Simulation summary

According to r2SCAN, Sc2InGaO6 [R3] (+3% uniaxial strain along [1-100], other dimensions held) has a lowest optical phonon frequency at Γ (imaginary shown as negative) of 144.1 cm-1, a direction-averaged optical dielectric constant of 4.385 and a n_avg (long-wavelength limit, mean over directions) of 2.094.

According to PET-OMat-S (machine-learned potential), Hf2ZrMoN4 [P2/m, #10] has a lowest optical phonon frequency at Γ (imaginary shown as negative) of -98.52 cm-1.